Calculated properties

[PET-MAD-S 1.6 (machine-learned potential)] BaTeI (C2/m), neutral I-site vacancy, 30-atom cell, from the pure elements: formation energy = 2.5 eV